First-principles data

At the vdW-DF-C09 level, Sc4As3S (Cmmm) shows an average DOS within approximately ±0.2 eV of the Fermi level of 0.240 states/eV per atom.